Q: What does HSE06 hybrid DFT give for ZnIn₂GeN₄ in I4̄2m?
A: The computed bandgap energy is 1.56 eV.